Task: estimate the ωB97X-D3(BJ) result for gaseous TeBr⁻ (singlet, anion of: tellurium monobromide).
Answer: Te–Br distance 2.559 Å